Computed values

r²SCAN predicts that the sodium tantalum carbide NaTa2C3 (#164) has a crystallographic density D_x of 9.29 g/cm³, a decomposition energy (negative if stable) of 440 meV/atom, a cohesion energy of 6.66 eV atom⁻¹ and a total DOS at the Fermi energy of 0.45 per eV per atom.

r²SCAN predicts that Y2Co2Ga (Immm) (no spin) has a crystallographic density D_x of 6.70 g/cm³, a cohesion energy of 4.37 eV atom⁻¹ and a total DOS at the Fermi energy of 0.896 per eV per atom.

r²SCAN gives Pb4Hf3TeO13 (R3m) a crystallographic density D_x of 9.22 g/cm³, a decomposition energy (negative if stable) of -11 meV/atom and a cohesion energy of 5.68 eV atom⁻¹.

r²SCAN gives the tin niobium oxide SnNbO4 (#15) a crystallographic density D_x of 5.97 g/cm³, a decomposition energy (negative if stable) of 66 meV/atom and a cohesion energy of 5.85 eV atom⁻¹.

r2SCAN+rVV10 gives Ag16IrSe8Sn7Te16 (#6) a crystallographic density D_x of 6.18 g/cm³, a decomposition energy (negative if stable) of 103 meV/atom, a cohesion energy of 3.12 eV atom⁻¹ and a total DOS at the Fermi energy of 0.16 per eV per atom.

r2SCAN+U predicts that the manganese vanadium oxide Mn2V3O8 (#29) has a crystallographic density D_x of 4.50 g/cm³ and a decomposition energy (negative if stable) of 38 meV/atom.

r²SCAN predicts that the Co-Ga compound Co8Ga (#139) has a crystallographic density D_x of 8.99 g/cm³, a decomposition energy (negative if stable) of 23 meV/atom, a cohesion energy of 4.54 eV atom⁻¹ and a total DOS at the Fermi energy of 0.59 per eV per atom.

r²SCAN predicts that C27CoSi26 (#216) has a crystallographic density D_x of 3.30 g/cm³ and a cohesion energy of 6.35 eV atom⁻¹.

r²SCAN gives BaS4SiSr (#11) a crystallographic density D_x of 3.47 g/cm³, a decomposition energy (negative if stable) of -14 meV/atom and a cohesion energy of 4.77 eV atom⁻¹.

r²SCAN predicts that Pd5HgSb (P4/mmm) has a crystallographic density D_x of 11.64 g/cm³, a decomposition energy (negative if stable) of 9 meV/atom, a cohesion energy of 3.68 eV atom⁻¹ and a total DOS at the Fermi energy of 0.32 per eV per atom.

r²SCAN predicts that the U-Ni-Ga compound UNiGa (#189) has a crystallographic density D_x of 11.70 g/cm³, a decomposition energy (negative if stable) of -27 meV/atom, a cohesion energy of 4.72 eV atom⁻¹ and a total DOS at the Fermi energy of 0.51 per eV per atom. Measurements on it find a density of 11.6 g/cm³ (300 K).

r²SCAN gives La32N31Si (#221) a crystallographic density D_x of 6.72 g/cm³, a decomposition energy (negative if stable) of 59 meV/atom, a cohesion energy of 5.81 eV atom⁻¹ and a total DOS at the Fermi energy of 0.17 per eV per atom.

r²SCAN gives the Hf-Mo-Hg compound Hf2MoHg (#225) a crystallographic density D_x of 14.01 g/cm³, a decomposition energy (negative if stable) of 144 meV/atom, a cohesion energy of 4.75 eV atom⁻¹ and a total DOS at the Fermi energy of 0.62 per eV per atom.

HSE06 gives Ag16Ge7MnO24 (#1) a crystallographic density D_x of 6.30 g/cm³ and a decomposition energy (negative if stable) of 36 meV/atom.

r2SCAN+rVV10 predicts that the zirconium niobium telluride ZrNb2Te6 (#12) has a crystallographic density D_x of 6.85 g/cm³, a decomposition energy (negative if stable) of 58 meV/atom, a cohesion energy of 4.50 eV atom⁻¹ and a total DOS at the Fermi energy of 0.27 per eV per atom.

r2SCAN+rVV10 predicts that Cu2MgO3 (Pmmn) has a crystallographic density D_x of 5.63 g/cm³, a decomposition energy (negative if stable) of 32 meV/atom and a cohesion energy of 4.62 eV atom⁻¹.

r²SCAN gives the barium zirconium titanium oxide Ba4Zr3TiO12 (#229) a crystallographic density D_x of 6.16 g/cm³, a decomposition energy (negative if stable) of 10 meV/atom and a cohesion energy of 6.74 eV atom⁻¹.

r²SCAN gives ζ-dimanganese nitride (#60) a crystallographic density D_x of 6.18 g/cm³, a decomposition energy (negative if stable) of 38 meV/atom, a cohesion energy of 4.20 eV atom⁻¹ and a total DOS at the Fermi energy of 0.35 per eV per atom. Experiment gives Mn2N (phase not stated) a density of 6.572 g/cm³ (X-ray density).

r2SCAN+rVV10 predicts that the gadolinium copper antimonide GdCuSb2 (#129) has a crystallographic density D_x of 8.47 g/cm³, a decomposition energy (negative if stable) of -8 meV/atom, a cohesion energy of 4.22 eV atom⁻¹ and a total DOS at the Fermi energy of 0.34 per eV per atom.

r²SCAN predicts that the calcium dysprosium telluride CaDy2Te4 (#10) has a crystallographic density D_x of 5.98 g/cm³ and a decomposition energy (negative if stable) of 12 meV/atom. Experimentally, CaDy2Te4 (rhombohedral) has a density of 6.08 g/cm³.

r²SCAN gives Li3TiV2O6 (C2/m) a crystallographic density D_x of 4.15 g/cm³, a decomposition energy (negative if stable) of 20 meV/atom, a cohesion energy of 5.66 eV atom⁻¹ and a total DOS at the Fermi energy of 0.11 per eV per atom.

GGA-PBEsol gives the lanthanum rhodium germanide LaRhGe (#62) a crystallographic density D_x of 8.83 g/cm³, a decomposition energy (negative if stable) of -6 meV/atom and a total DOS at the Fermi energy of 0.30 per eV per atom.

r²SCAN gives the Ni-Cu-Ga compound NiCuGa4 (#140) a crystallographic density D_x of 7.62 g/cm³, a decomposition energy (negative if stable) of 72 meV/atom, a cohesion energy of 3.48 eV atom⁻¹ and a total DOS at the Fermi energy of 0.43 per eV per atom.

r²SCAN gives the lithium cobalt manganese oxide LiCoMnO4 (#74) a crystallographic density D_x of 4.76 g/cm³, a decomposition energy (negative if stable) of -36 meV/atom and a cohesion energy of 4.91 eV atom⁻¹.

r2SCAN+rVV10 predicts that Rb2AgVSe4 (Fddd) has a crystallographic density D_x of 4.43 g/cm³, a decomposition energy (negative if stable) of -28 meV/atom and a cohesion energy of 3.57 eV atom⁻¹.

optB86b-vdW gives GeSi7 (P-43m) a crystallographic density D_x of 2.71 g/cm³ and a decomposition energy (negative if stable) of 5 meV/atom.

r²SCAN predicts that the La-Cu-Zn compound LaCu3Zn2 (#63) has a crystallographic density D_x of 7.57 g/cm³, a decomposition energy (negative if stable) of 14 meV/atom, a cohesion energy of 3.33 eV atom⁻¹ and a total DOS at the Fermi energy of 0.37 per eV per atom.

r2SCAN+rVV10 predicts that InSbSe (#164) has a crystallographic density D_x of 5.54 g/cm³, a decomposition energy (negative if stable) of 27 meV/atom and a cohesion energy of 3.12 eV atom⁻¹.

r²SCAN gives the barium titanium iridium oxide Ba4TiIrO8 (#65) a crystallographic density D_x of 7.08 g/cm³, a decomposition energy (negative if stable) of -3 meV/atom and a cohesion energy of 5.77 eV atom⁻¹.

r²SCAN gives the scandium bismuth selenide Sc4Bi3Se (#166) a crystallographic density D_x of 7.26 g/cm³, a decomposition energy (negative if stable) of 40 meV/atom, a cohesion energy of 4.24 eV atom⁻¹ and a total DOS at the Fermi energy of 0.29 per eV per atom.

r²SCAN gives RbLiMgO2 (C2/m) (no spin) a crystallographic density D_x of 3.45 g/cm³ and a cohesion energy of 4.04 eV atom⁻¹.

r2SCAN+rVV10 predicts that Ni2BiS (I4/mmm) has a crystallographic density D_x of 8.93 g/cm³, a decomposition energy (negative if stable) of 91 meV/atom, a cohesion energy of 4.07 eV atom⁻¹ and a total DOS at the Fermi energy of 0.26 per eV per atom.